Relaxed structures from a DFT study of La on Mo's site in free-standing monolayer 2H-MoTe2

They can include metastable forms and reference structures, such as a clean host or a free molecule. Learned potentials proposed many of the starting structures, and made any amorphous part.

A slab (LaMo35Te72, charge +2, net moment 1 μB), relaxed in r2SCAN+rVV10:
108
Lattice="21.2375 0 0 -10.6187 18.3922 0 0 0 20" pbc="T T F"
Te 0.006 2.392 8.098
Te 1.795 5.241 8.148
Te -6.967 14.213 8.148
Te 6.976 14.215 8.149
Te -8.532 17.187 8.1
Te 8.547 17.191 8.096
Te -5.176 17.319 8.143
Te 3.485 2.005 8.244
Te 7.076 2.039 8.204
Te 14.165 2.042 8.208
Te 17.753 2.011 8.243
Te 10.621 2.052 8.193
Te 5.308 5.099 8.211
Te 8.851 5.107 8.207
Te 12.392 5.106 8.203
Te 15.933 5.103 8.208
Te -1.791 5.239 8.152
Te -3.549 8.197 8.196
Te 0.002 8.222 8.208
Te 3.555 8.198 8.199
Te 7.09 8.167 8.189
Te 10.621 8.172 8.207
Te 14.153 8.167 8.193
Te -5.29 11.211 8.199
Te -1.758 11.243 8.19
Te 1.764 11.243 8.187
Te 5.296 11.213 8.199
Te 8.856 11.243 8.209
Te 12.39 11.242 8.205
Te -3.493 14.277 8.206
Te 0.003 14.292 8.188
Te 3.498 14.279 8.209
Te 10.622 14.369 8.245
Te 5.185 17.323 8.153
Te -1.738 17.367 8.203
Te 1.744 17.366 8.196
Mo 10.626 0.018 10
Mo 5.295 3.043 10
Mo 8.85 3.052 10
Mo 12.387 3.058 10
Mo 15.948 3.053 10
Mo -1.803 3.292 10
Mo 1.813 3.299 10
Mo 7.076 6.139 10
Mo 10.625 6.126 10
Mo 14.163 6.134 10
Mo -3.538 6.163 10
Mo 0.005 6.171 10
Mo 3.539 6.161 10
Mo -1.782 9.222 10
Mo 1.784 9.224 10
Mo 5.331 9.182 10
Mo 8.84 9.194 10
Mo 12.4 9.198 10
Mo 15.918 9.182 10
Mo -7.049 12.242 10
Mo -3.519 12.235 10
Mo 3.522 12.233 10
Mo 7.053 12.243 10
Mo 0.005 12.259 10
Mo 10.628 12.281 10
Mo -8.654 15.167 10
Mo 8.664 15.176 10
Mo -5.267 15.305 10
Mo -1.737 15.318 10
Mo 1.739 15.323 10
Mo 5.275 15.301 10
Mo -6.84 18.302 10
Mo 6.866 18.307 10
La -10.611 18.384 10
Mo -3.517 18.375 10
Mo 3.509 18.375 10
Te 3.485 2.005 11.757
Te 7.076 2.039 11.796
Te 14.165 2.042 11.793
Te 17.753 2.011 11.757
Te 10.621 2.052 11.808
Te 5.308 5.099 11.789
Te 8.851 5.107 11.793
Te 12.392 5.106 11.798
Te 15.933 5.103 11.793
Te -1.79 5.238 11.848
Te -3.549 8.197 11.805
Te 0.002 8.222 11.792
Te 3.555 8.198 11.801
Te 7.09 8.167 11.812
Te 10.621 8.172 11.793
Te 14.153 8.167 11.808
Te -5.291 11.212 11.801
Te -1.758 11.243 11.811
Te 1.764 11.243 11.814
Te 5.296 11.213 11.801
Te 8.856 11.243 11.791
Te 12.39 11.243 11.795
Te -3.493 14.277 11.794
Te 0.003 14.292 11.813
Te 3.498 14.279 11.792
Te 10.622 14.369 11.754
Te 5.185 17.323 11.847
Te -1.739 17.367 11.798
Te 1.744 17.366 11.805
Te 0.006 2.392 11.901
Te 1.796 5.241 11.852
Te -6.968 14.213 11.852
Te 6.976 14.214 11.851
Te -8.532 17.186 11.901
Te 8.547 17.19 11.904
Te -5.176 17.319 11.857

A slab (LaMo35Te72, net moment 1 μB), relaxed in r2SCAN+rVV10:
108
Lattice="21.2375 0 0 -10.6187 18.3922 0 0 0 20" pbc="T T F"
Te 0.001 2.385 8.077
Te -8.556 17.204 8.075
Te 8.564 17.208 8.084
Te 7.078 2.047 8.209
Te 14.157 2.046 8.207
Te 10.618 2.052 8.204
Te 5.308 5.112 8.211
Te 8.848 5.112 8.209
Te 12.387 5.112 8.208
Te 15.927 5.112 8.207
Te -1.795 5.239 8.168
Te 1.795 5.24 8.169
Te -3.549 8.205 8.2
Te 0 8.224 8.21
Te 3.548 8.206 8.203
Te 7.083 8.173 8.207
Te 10.617 8.176 8.209
Te 14.152 8.173 8.203
Te -5.289 11.219 8.199
Te -1.761 11.247 8.198
Te 1.761 11.247 8.2
Te 5.288 11.219 8.202
Te 8.848 11.241 8.209
Te 12.388 11.241 8.207
Te -6.982 14.221 8.165
Te 6.983 14.221 8.17
Te -3.499 14.283 8.207
Te 0 14.296 8.199
Te 3.498 14.283 8.208
Te -5.186 17.331 8.166
Te 5.188 17.332 8.17
Te -1.741 17.366 8.199
Te 1.74 17.365 8.199
Te 3.496 2.022 8.259
Te 17.74 2.023 8.257
Te 10.619 14.355 8.258
La 0.013 0.009 9.998
Mo 10.618 0.008 10.002
Mo 5.307 3.067 10.003
Mo 8.85 3.066 10.002
Mo 12.387 3.065 10.001
Mo 15.928 3.068 10
Mo -1.786 3.279 10.001
Mo 1.785 3.281 10.003
Mo 7.077 6.135 10.004
Mo 10.618 6.133 10.002
Mo 14.159 6.136 10.001
Mo -3.553 6.178 10.002
Mo -0.001 6.187 10.004
Mo 3.551 6.179 10.005
Mo -1.778 9.224 10.004
Mo 1.776 9.223 10.006
Mo 5.313 9.195 10.006
Mo 8.846 9.198 10.003
Mo 12.391 9.198 10.001
Mo 15.922 9.195 10.002
Mo -7.047 12.231 10
Mo -3.522 12.244 10.002
Mo 3.521 12.246 10.005
Mo 7.044 12.229 10.003
Mo -0.001 12.263 10.005
Mo 10.619 12.263 10.001
Mo -8.673 15.209 9.999
Mo 8.678 15.216 10
Mo -5.264 15.302 10.001
Mo -1.745 15.323 10.003
Mo 1.745 15.323 10.003
Mo 5.261 15.301 10.002
Mo -6.887 18.302 10.001
Mo 6.896 18.303 10
Mo -3.494 18.381 10.002
Mo 3.492 18.383 10.001
Te 3.495 2.02 11.745
Te 17.739 2.022 11.743
Te 10.62 14.356 11.742
Te 7.079 2.046 11.795
Te 14.158 2.046 11.794
Te 10.619 2.052 11.799
Te 5.309 5.11 11.798
Te 8.85 5.111 11.796
Te 12.388 5.111 11.794
Te 15.926 5.111 11.794
Te -1.797 5.237 11.837
Te 1.794 5.237 11.839
Te -3.551 8.204 11.805
Te -0.002 8.223 11.8
Te 3.548 8.205 11.809
Te 7.085 8.173 11.802
Te 10.619 8.176 11.795
Te 14.152 8.173 11.799
Te -5.291 11.22 11.804
Te -1.763 11.247 11.81
Te 1.76 11.248 11.811
Te 5.289 11.22 11.808
Te 8.85 11.242 11.796
Te 12.388 11.241 11.794
Te -6.984 14.222 11.835
Te 6.985 14.224 11.833
Te -3.5 14.284 11.797
Te -0.001 14.298 11.809
Te 3.499 14.285 11.8
Te -5.187 17.331 11.836
Te 5.189 17.334 11.832
Te -1.741 17.367 11.805
Te 1.74 17.367 11.805
Te -0.001 2.382 11.925
Te -8.558 17.204 11.923
Te 8.565 17.209 11.915

A slab (LaMo35Te72, net moment 3 μB), relaxed in r2SCAN+rVV10:
108
Lattice="21.2375 0 0 -10.6187 18.3922 0 0 0 20" pbc="T T F"
Te 0 2.381 8.082
Te -8.558 17.205 8.082
Te 8.559 17.205 8.081
Te 7.08 2.047 8.208
Te 14.157 2.047 8.206
Te 10.618 2.052 8.203
Te 5.31 5.112 8.207
Te 8.849 5.112 8.207
Te 12.387 5.112 8.207
Te 15.927 5.112 8.207
Te -1.797 5.239 8.168
Te 1.796 5.238 8.17
Te -3.549 8.206 8.197
Te -0.001 8.224 8.205
Te 3.548 8.206 8.197
Te 7.084 8.173 8.203
Te 10.618 8.176 8.207
Te 14.153 8.174 8.203
Te -5.289 11.219 8.198
Te -1.762 11.247 8.195
Te 1.761 11.247 8.195
Te 5.288 11.219 8.197
Te 8.849 11.24 8.207
Te 12.388 11.24 8.207
Te -6.983 14.22 8.168
Te 6.982 14.22 8.168
Te -3.499 14.284 8.205
Te -0.001 14.297 8.196
Te 3.498 14.284 8.204
Te -5.186 17.332 8.17
Te 5.186 17.332 8.168
Te -1.74 17.366 8.197
Te 1.739 17.366 8.197
Te 3.499 2.023 8.256
Te 17.738 2.023 8.257
Te 10.619 14.354 8.258
La 0 0.002 10
Mo 10.618 0.007 10
Mo 5.308 3.067 10.001
Mo 8.85 3.067 10.001
Mo 12.387 3.066 10
Mo 15.928 3.068 10
Mo -1.784 3.275 10
Mo 1.785 3.274 10.001
Mo 7.079 6.135 10.001
Mo 10.618 6.133 10.001
Mo 14.158 6.136 10
Mo -3.554 6.181 10
Mo -0.001 6.19 10
Mo 3.553 6.182 10.001
Mo -1.777 9.223 10.001
Mo 1.777 9.223 10
Mo 5.313 9.195 10
Mo 8.846 9.198 10
Mo 12.391 9.198 10.001
Mo 15.923 9.196 10.001
Mo -7.045 12.228 10.001
Mo -3.522 12.245 10.001
Mo 3.521 12.245 10
Mo 7.044 12.227 10
Mo -0.001 12.264 10.001
Mo 10.619 12.263 10
Mo -8.676 15.213 10.001
Mo 8.676 15.213 10
Mo -5.262 15.3 10.001
Mo -1.745 15.324 10.001
Mo 1.745 15.323 10
Mo 5.26 15.301 9.999
Mo -6.893 18.305 10.001
Mo 6.893 18.304 9.999
Mo -3.49 18.382 10.001
Mo 3.491 18.383 10
Te 3.499 2.023 11.745
Te 17.738 2.023 11.743
Te 10.618 14.354 11.742
Te 7.08 2.047 11.794
Te 14.157 2.046 11.794
Te 10.618 2.052 11.798
Te 5.31 5.112 11.794
Te 8.849 5.112 11.795
Te 12.388 5.111 11.794
Te 15.927 5.112 11.794
Te -1.797 5.238 11.832
Te 1.796 5.238 11.832
Te -3.549 8.206 11.804
Te 0 8.224 11.797
Te 3.549 8.206 11.804
Te 7.084 8.173 11.798
Te 10.618 8.176 11.794
Te 14.153 8.173 11.798
Te -5.289 11.219 11.804
Te -1.761 11.247 11.806
Te 1.761 11.247 11.805
Te 5.288 11.219 11.803
Te 8.848 11.241 11.794
Te 12.388 11.241 11.794
Te -6.983 14.22 11.833
Te 6.982 14.221 11.831
Te -3.499 14.284 11.797
Te 0 14.298 11.805
Te 3.499 14.284 11.796
Te -5.186 17.332 11.832
Te 5.186 17.332 11.831
Te -1.74 17.366 11.805
Te 1.74 17.366 11.803
Te 0 2.381 11.919
Te -8.559 17.205 11.919
Te 8.558 17.205 11.919

A slab (LaMo35Te72, charge +1, net moment 2 μB), relaxed in r2SCAN+rVV10:
108
Lattice="21.2375 0 0 -10.6187 18.3922 0 0 0 20" pbc="T T F"
Te 0.007 2.393 8.09
Te 1.796 5.244 8.149
Te -8.54 17.197 8.09
Te 8.565 17.204 8.087
Te -5.177 17.321 8.15
Te 3.482 2.007 8.249
Te 7.074 2.041 8.209
Te 10.622 2.05 8.196
Te 14.16 2.043 8.208
Te 5.307 5.102 8.207
Te 8.851 5.107 8.209
Te 12.392 5.109 8.204
Te 15.93 5.108 8.202
Te -1.795 5.241 8.166
Te -3.55 8.204 8.192
Te 0.002 8.223 8.204
Te 3.552 8.199 8.202
Te 7.089 8.17 8.196
Te 10.623 8.172 8.203
Te 14.154 8.169 8.2
Te -5.287 11.212 8.193
Te -1.759 11.243 8.195
Te 1.764 11.245 8.189
Te 5.293 11.215 8.194
Te 8.852 11.237 8.208
Te 12.391 11.238 8.202
Te -6.975 14.213 8.166
Te 6.987 14.219 8.165
Te -3.494 14.278 8.204
Te 0.005 14.293 8.189
Te 3.501 14.28 8.205
Te 5.192 17.329 8.164
Te -1.739 17.364 8.201
Te 1.743 17.364 8.195
Te 17.742 2.021 8.251
Te 10.624 14.351 8.252
La 0.012 0.004 10.001
Mo 10.622 0.011 9.999
Mo 5.289 3.053 9.999
Mo 8.852 3.053 9.999
Mo 12.385 3.065 9.999
Mo 15.934 3.067 9.999
Mo -1.79 3.28 10
Mo 1.805 3.303 10
Mo 7.071 6.134 9.999
Mo 10.623 6.131 9.999
Mo 14.165 6.131 9.999
Mo -3.555 6.181 9.999
Mo 0.012 6.182 9.999
Mo 3.542 6.159 9.999
Mo -1.779 9.216 9.999
Mo 1.778 9.226 9.999
Mo 5.323 9.19 10
Mo 8.85 9.188 10
Mo 12.394 9.197 9.999
Mo 15.924 9.191 9.999
Mo -7.041 12.219 10
Mo -3.524 12.239 10
Mo 3.525 12.237 10
Mo 7.046 12.23 10
Mo 0.006 12.262 10
Mo 10.626 12.262 10
Mo -8.67 15.198 10
Mo 8.684 15.204 10
Mo -5.258 15.306 10
Mo -1.737 15.315 10
Mo 1.744 15.321 10
Mo 5.266 15.299 10
Mo -6.854 18.3 10
Mo 6.893 18.307 10
Mo -3.51 18.375 9.999
Mo 3.498 18.375 9.999
Te 17.742 2.021 11.748
Te 10.624 14.35 11.748
Te 3.482 2.007 11.75
Te 7.074 2.041 11.79
Te 10.622 2.05 11.803
Te 14.16 2.043 11.791
Te 5.307 5.102 11.792
Te 8.851 5.107 11.79
Te 12.392 5.109 11.795
Te 15.93 5.108 11.796
Te -1.795 5.241 11.833
Te 1.796 5.244 11.85
Te -3.55 8.204 11.806
Te 0.002 8.223 11.795
Te 3.552 8.199 11.797
Te 7.089 8.17 11.803
Te 10.623 8.172 11.796
Te 14.154 8.169 11.799
Te -5.287 11.212 11.806
Te -1.759 11.243 11.804
Te 1.764 11.245 11.81
Te 5.293 11.215 11.805
Te 8.852 11.237 11.791
Te 12.392 11.237 11.797
Te -6.975 14.212 11.833
Te 6.987 14.219 11.835
Te -3.494 14.278 11.795
Te 0.005 14.293 11.81
Te 3.501 14.28 11.794
Te -5.177 17.321 11.849
Te 5.191 17.329 11.835
Te -1.739 17.364 11.798
Te 1.743 17.364 11.804
Te 0.007 2.394 11.909
Te -8.539 17.197 11.91
Te 8.564 17.203 11.913

A slab (LaMo35Te72, charge +1, net moment 2 μB), relaxed in HSE06:
108
Lattice="21.0747 0 0 -10.5374 18.2512 0 0 0 20" pbc="T T F"
Te 0.006 2.397 8.104
Te 1.781 5.219 8.137
Te -8.46 17.059 8.103
Te 8.493 17.071 8.091
Te -5.127 17.184 8.138
Te 7.018 2.025 8.217
Te 10.538 2.036 8.203
Te 14.044 2.03 8.219
Te 5.263 5.067 8.214
Te 8.78 5.069 8.221
Te 12.292 5.072 8.212
Te 15.803 5.075 8.212
Te -1.785 5.209 8.174
Te -3.527 8.144 8.199
Te 3.523 8.137 8.219
Te 7.033 8.107 8.204
Te 10.539 8.109 8.211
Te 14.042 8.107 8.212
Te -0.004 8.163 8.212
Te -5.248 11.125 8.199
Te 5.248 11.13 8.202
Te 8.781 11.148 8.219
Te 12.297 11.148 8.212
Te -1.748 11.158 8.208
Te 1.748 11.16 8.199
Te -6.919 14.102 8.174
Te 6.931 14.11 8.175
Te -3.47 14.166 8.213
Te 0.002 14.185 8.199
Te 3.472 14.172 8.216
Te -1.728 17.233 8.218
Te 1.725 17.231 8.203
Te 5.147 17.198 8.175
Te 3.445 1.989 8.273
Te 17.596 2.01 8.261
Te 10.539 14.233 8.261
La 0.012 0.008 9.999
Mo 10.543 0.017 10.002
Mo 5.258 3.04 10.001
Mo 8.779 3.026 10.002
Mo 12.282 3.045 10.002
Mo 15.805 3.05 10.001
Mo -1.788 3.268 10
Mo 1.794 3.327 10
Mo -3.529 6.141 10.001
Mo 0.021 6.135 10.001
Mo 3.501 6.095 10.001
Mo 7.008 6.088 10.002
Mo 10.54 6.086 10.002
Mo 14.049 6.084 10.002
Mo -1.771 9.144 10.002
Mo 5.287 9.122 10.002
Mo 8.779 9.113 10.002
Mo 12.293 9.125 10.002
Mo 15.802 9.124 10.002
Mo 1.754 9.156 10.002
Mo -6.984 12.125 10.001
Mo -3.504 12.146 10.002
Mo 3.494 12.142 10.002
Mo 6.985 12.132 10.002
Mo 0.005 12.17 10.002
Mo 10.545 12.163 10.001
Mo -8.601 15.07 10
Mo 8.615 15.088 10.001
Mo -5.215 15.2 10.001
Mo -1.73 15.193 10.002
Mo 1.726 15.205 10.002
Mo 5.224 15.184 10.002
Mo -6.763 18.142 10
Mo -3.505 18.233 10.001
Mo 3.463 18.235 10.002
Mo 6.837 18.167 10.001
Te 3.445 1.989 11.727
Te 17.596 2.01 11.74
Te 10.539 14.234 11.741
Te 7.017 2.025 11.785
Te 10.538 2.037 11.8
Te 14.045 2.03 11.784
Te 5.262 5.066 11.789
Te 8.78 5.069 11.782
Te 12.292 5.072 11.792
Te 15.803 5.075 11.791
Te -1.784 5.209 11.828
Te -3.527 8.144 11.804
Te 3.523 8.136 11.784
Te 7.033 8.107 11.8
Te 10.539 8.109 11.793
Te 14.042 8.107 11.792
Te -0.004 8.162 11.791
Te -5.249 11.125 11.804
Te 5.248 11.13 11.802
Te 8.781 11.148 11.784
Te 12.297 11.148 11.791
Te -1.748 11.158 11.796
Te 1.748 11.16 11.805
Te -6.919 14.102 11.828
Te 6.931 14.11 11.828
Te -3.47 14.167 11.79
Te 0.002 14.185 11.805
Te 3.473 14.172 11.787
Te -1.728 17.233 11.785
Te 1.726 17.231 11.801
Te 5.148 17.198 11.828
Te 0.006 2.396 11.896
Te 1.781 5.218 11.865
Te -8.461 17.059 11.896
Te 8.494 17.071 11.909
Te -5.128 17.184 11.863

A slab (LaMo35Te72, charge +1), relaxed in HSE06:
108
Lattice="21.0747 0 0 -10.5374 18.2512 0 0 0 20" pbc="T T F"
Te 0.007 2.39 8.105
Te 1.783 5.217 8.135
Te -8.465 17.063 8.104
Te 8.492 17.069 8.083
Te -5.128 17.187 8.138
Te 7.02 2.026 8.214
Te 10.539 2.038 8.2
Te 14.047 2.031 8.215
Te 5.265 5.068 8.211
Te 8.782 5.07 8.218
Te 12.294 5.073 8.209
Te 15.805 5.076 8.21
Te -1.782 5.209 8.17
Te -3.526 8.145 8.196
Te 3.524 8.137 8.216
Te 7.035 8.108 8.2
Te 10.54 8.111 8.208
Te 14.044 8.108 8.209
Te -0.003 8.163 8.209
Te -5.247 11.127 8.196
Te 5.25 11.131 8.199
Te 8.782 11.149 8.216
Te -1.747 11.159 8.204
Te 1.749 11.161 8.195
Te 12.298 11.15 8.209
Te -6.919 14.105 8.17
Te 6.93 14.11 8.167
Te -3.47 14.169 8.21
Te 0.002 14.186 8.195
Te 3.474 14.173 8.214
Te -1.727 17.235 8.215
Te 1.727 17.233 8.2
Te 5.148 17.198 8.167
Te 3.448 1.991 8.273
Te 17.598 2.009 8.261
Te 10.539 14.236 8.261
La 0 0 10.004
Mo 10.544 0.02 9.999
Mo 5.262 3.044 9.999
Mo 8.781 3.027 9.999
Mo 12.284 3.045 9.999
Mo 15.805 3.05 9.999
Mo -1.784 3.27 9.999
Mo 1.794 3.326 9.999
Mo -3.526 6.141 9.998
Mo 0.022 6.135 9.999
Mo 3.504 6.096 9.999
Mo 7.01 6.09 9.999
Mo 10.542 6.087 9.999
Mo 14.051 6.085 9.999
Mo -1.769 9.145 9.998
Mo 5.289 9.123 9.998
Mo 8.78 9.115 9.999
Mo 12.295 9.126 9.999
Mo 15.803 9.125 9.998
Mo 1.756 9.157 9.998
Mo -6.983 12.128 9.999
Mo -3.502 12.147 9.998
Mo 3.495 12.143 9.998
Mo 6.988 12.135 9.998
Mo 0.007 12.172 9.998
Mo 10.545 12.162 9.999
Mo -8.598 15.073 9.999
Mo 8.609 15.084 9.999
Mo -5.216 15.202 9.999
Mo -1.729 15.195 9.999
Mo 1.726 15.206 9.998
Mo 5.228 15.186 9.998
Mo -6.765 18.142 10
Mo -3.503 18.235 9.999
Mo 3.467 18.236 9.998
Mo 6.831 18.164 9.999
Te 3.448 1.991 11.725
Te 17.599 2.009 11.737
Te 10.538 14.236 11.737
Te 7.02 2.026 11.784
Te 10.539 2.038 11.798
Te 14.046 2.031 11.782
Te 5.264 5.069 11.787
Te 8.782 5.071 11.78
Te 12.294 5.073 11.789
Te 15.805 5.076 11.788
Te -1.782 5.209 11.827
Te -3.525 8.145 11.8
Te 3.524 8.138 11.781
Te 7.035 8.108 11.797
Te 10.54 8.111 11.789
Te 14.044 8.109 11.789
Te -0.002 8.163 11.787
Te -5.247 11.127 11.801
Te 5.25 11.131 11.797
Te 8.782 11.149 11.782
Te 12.298 11.15 11.788
Te -1.747 11.159 11.792
Te 1.749 11.161 11.801
Te -6.919 14.104 11.828
Te 6.93 14.11 11.829
Te -3.47 14.169 11.787
Te 0.002 14.186 11.802
Te 3.474 14.173 11.782
Te -1.727 17.235 11.783
Te 1.727 17.233 11.797
Te 5.148 17.198 11.83
Te 0.007 2.394 11.894
Te 1.783 5.218 11.862
Te -8.462 17.061 11.897
Te 8.488 17.067 11.917
Te -5.128 17.187 11.861

A slab (LaMo35Te72, net moment 3 μB), relaxed in HSE06:
108
Lattice="21.0747 0 0 -10.5374 18.2512 0 0 0 20" pbc="T T F"
Te 0 2.368 8.086
Te -8.485 17.066 8.084
Te 8.487 17.067 8.084
Te 7.028 2.028 8.215
Te 10.537 2.034 8.212
Te 14.046 2.028 8.214
Te 5.271 5.073 8.214
Te 8.782 5.071 8.214
Te 12.292 5.071 8.215
Te 15.804 5.073 8.215
Te -1.783 5.199 8.175
Te 1.783 5.199 8.175
Te -3.521 8.143 8.203
Te 3.522 8.143 8.203
Te 7.03 8.109 8.212
Te 10.537 8.11 8.215
Te 14.045 8.109 8.212
Te 0 8.16 8.211
Te -5.246 11.13 8.204
Te 5.246 11.13 8.203
Te -1.748 11.159 8.203
Te 1.748 11.158 8.203
Te 8.78 11.15 8.214
Te 12.296 11.15 8.215
Te -6.926 14.107 8.175
Te 6.926 14.107 8.174
Te -3.471 14.172 8.212
Te 0 14.186 8.204
Te 3.471 14.172 8.211
Te -5.143 17.196 8.176
Te -1.724 17.23 8.204
Te 1.725 17.23 8.204
Te 5.144 17.196 8.175
Te 3.476 2.006 8.267
Te 17.598 2.007 8.267
Te 10.538 14.238 8.268
Mo 10.537 0.003 10.001
Mo 5.273 3.045 10.001
Mo 8.783 3.042 10.001
Mo 12.292 3.041 10.001
Mo 15.801 3.044 10.001
Mo -1.773 3.253 10
Mo 1.772 3.253 10
Mo -3.526 6.136 10.001
Mo 0 6.143 10
Mo 3.527 6.136 10.001
Mo 7.026 6.085 10.001
Mo 10.537 6.084 10.001
Mo 14.049 6.086 10.001
Mo 1.763 9.15 10.001
Mo 5.271 9.124 10.001
Mo 8.78 9.124 10.001
Mo 12.296 9.124 10.001
Mo 15.803 9.124 10.001
Mo -1.763 9.15 10.001
Mo -6.987 12.13 10.001
Mo -3.494 12.149 10.001
Mo 3.495 12.15 10.001
Mo 6.987 12.129 10
Mo 0 12.167 10.001
Mo 10.537 12.162 10.001
Mo -8.604 15.09 10
Mo 8.605 15.09 10
Mo -5.218 15.179 10.001
Mo -1.732 15.204 10.001
Mo 1.732 15.203 10.001
Mo 5.218 15.18 10
La -10.536 18.248 9.999
Mo -6.834 18.159 10
Mo -3.46 18.237 10.001
Mo 3.461 18.238 10.001
Mo 6.835 18.16 10
Te 3.475 2.006 11.734
Te 17.599 2.007 11.733
Te 10.537 14.239 11.733
Te 7.028 2.028 11.787
Te 10.537 2.034 11.79
Te 14.047 2.028 11.788
Te 5.27 5.073 11.787
Te 8.782 5.071 11.788
Te 12.292 5.071 11.788
Te 15.804 5.073 11.787
Te -1.783 5.198 11.825
Te 1.783 5.198 11.825
Te -3.521 8.143 11.798
Te 3.521 8.143 11.798
Te 7.03 8.109 11.79
Te 10.537 8.111 11.788
Te 14.045 8.109 11.791
Te 0 8.159 11.79
Te -5.246 11.13 11.798
Te 5.247 11.13 11.798
Te -1.747 11.158 11.799
Te 1.748 11.158 11.798
Te 8.779 11.151 11.787
Te 12.295 11.151 11.787
Te -6.926 14.108 11.827
Te 6.927 14.108 11.825
Te -3.471 14.172 11.79
Te 0 14.186 11.798
Te 3.472 14.172 11.79
Te -5.144 17.196 11.826
Te -1.724 17.23 11.799
Te 1.726 17.23 11.798
Te 5.145 17.196 11.825
Te -0.001 2.367 11.913
Te -8.486 17.066 11.916
Te 8.487 17.067 11.914

A slab (LaMo35Te72, net moment 1 μB), relaxed in HSE06:
108
Lattice="21.0747 0 0 -10.5374 18.2512 0 0 0 20" pbc="T T F"
Te 0 2.362 8.089
Te -8.485 17.066 8.079
Te 8.487 17.066 8.079
Te 7.028 2.028 8.214
Te 10.537 2.034 8.21
Te 14.047 2.028 8.213
Te 5.27 5.072 8.213
Te 8.782 5.07 8.213
Te 12.293 5.07 8.213
Te 15.805 5.073 8.214
Te -1.782 5.198 8.174
Te 1.782 5.197 8.174
Te -3.521 8.143 8.202
Te 3.521 8.142 8.202
Te 7.03 8.109 8.21
Te 10.538 8.111 8.213
Te 14.045 8.109 8.21
Te 0 8.159 8.21
Te -5.247 11.131 8.203
Te 5.247 11.131 8.202
Te -1.748 11.159 8.202
Te 1.748 11.159 8.202
Te 8.78 11.151 8.213
Te 12.295 11.152 8.213
Te -6.925 14.108 8.17
Te 6.926 14.108 8.169
Te -3.472 14.173 8.212
Te 0 14.186 8.201
Te 3.472 14.173 8.211
Te -5.144 17.195 8.171
Te -1.726 17.231 8.203
Te 1.726 17.231 8.203
Te 5.145 17.195 8.17
Te 3.475 2.004 8.268
Te 17.6 2.005 8.267
Te 10.538 14.241 8.268
Mo 10.538 0.005 10
Mo 5.273 3.044 10
Mo 8.783 3.041 10
Mo 12.292 3.04 10
Mo 15.801 3.044 10
Mo -1.771 3.253 9.999
Mo 1.77 3.253 10
Mo -3.526 6.136 9.999
Mo 0 6.143 9.999
Mo 3.526 6.136 9.999
Mo 7.025 6.086 9.999
Mo 10.537 6.084 10
Mo 14.05 6.086 10
Mo 5.272 9.124 9.999
Mo 8.779 9.125 9.999
Mo 12.296 9.125 10
Mo 15.803 9.124 10
Mo -1.763 9.151 9.999
Mo 1.763 9.15 9.999
Mo -6.988 12.133 10
Mo -3.495 12.15 10
Mo 3.495 12.15 9.999
Mo 6.989 12.132 9.999
Mo 0 12.169 9.999
Mo 10.537 12.162 9.999
Mo -8.599 15.085 10
Mo 8.6 15.085 9.999
Mo -5.221 15.181 10
Mo -1.731 15.204 10
Mo 1.732 15.203 9.999
Mo 5.221 15.182 9.999
Mo -6.828 18.156 10
Mo -3.464 18.237 10
Mo 3.465 18.238 9.999
Mo 6.829 18.157 9.999
La 10.539 18.237 10.001
Te 3.474 2.004 11.732
Te 17.6 2.004 11.732
Te 10.537 14.242 11.731
Te 7.028 2.028 11.786
Te 10.537 2.034 11.789
Te 14.047 2.028 11.787
Te 5.27 5.073 11.786
Te 8.782 5.07 11.786
Te 12.293 5.07 11.786
Te 15.805 5.072 11.786
Te -1.782 5.198 11.825
Te 1.782 5.198 11.825
Te -3.521 8.143 11.797
Te 3.521 8.143 11.796
Te 7.03 8.109 11.788
Te 10.537 8.111 11.786
Te 14.045 8.109 11.789
Te 0 8.159 11.789
Te -5.247 11.131 11.796
Te 5.247 11.131 11.795
Te -1.747 11.159 11.797
Te 1.748 11.159 11.796
Te 8.779 11.152 11.786
Te 12.295 11.152 11.786
Te -6.926 14.108 11.83
Te 6.926 14.108 11.828
Te -3.471 14.172 11.788
Te 0 14.186 11.797
Te 3.472 14.172 11.787
Te -5.144 17.195 11.829
Te -1.725 17.231 11.796
Te 1.727 17.231 11.796
Te 5.145 17.195 11.828
Te 0 2.363 11.91
Te -8.484 17.065 11.921
Te 8.485 17.065 11.919
